| Crystal | System | Functional | Remark | Result |
|---|---|---|---|---|
| phosphorus-substituted Al0.75Sc0.25N in the wurtzite structure at an anion-site concentration of 4.17% | no applied stress, one SQS realization with cell contents Al36Sc12P2N46 | r2SCAN+rVV10 | - | mean Born effective charge of Al (perpendicular to c) 2.63 e; mean Born effective charge of Al (along c) 2.70 e; mean Born effective charge of Sc (perpendicular to c) 3.00 e; mean Born effective charge of Sc (along c) 3.43 e; mean Born effective charge of N (perpendicular to c) -2.76 e; mean Born effective charge of N (along c) -2.90 e |
| AlF adsorbate on Ru(0001) | - | detailed balance with unit sticking on RPBE//rev-vdW-DF2 | the same calculation in rev-vdW-DF2 missed its lab check on binding energies | log10 of the desorption rate constant in s⁻¹ (200 °C) -10.8; log10 of the desorption rate constant in s⁻¹ (300 °C) -6.2; log10 of the desorption rate constant in s⁻¹ (400 °C) -3.0 |
| gaseous FeBr⁻ | quintet, anion of: iron monobromide | ωB97X-D3(BJ) | - | Fe-Br distance 2.432 Å |
| amorphous In-Ga-Zn oxide (In:Ga:Zn = 3:2:1) | In atom (bonded to 5 O; to 6 O without the defect; 2.34 Å from the defect) at an O vacancy (charge +2; the missing O was bonded to 3 In and 1 Ga; nearest metals Ga at 2.1 Å, In at 2.3 Å, In at 2.4 Å, In at 2.8 Å and Zn at 2.9 Å) | LAK on r2SCAN geometries | such values missed their lab check, which had only other elements; a learned potential made the glass; includes a lasting rearrangement of the glass | quadrupole coupling C_Q of ¹¹⁵In 252 MHz |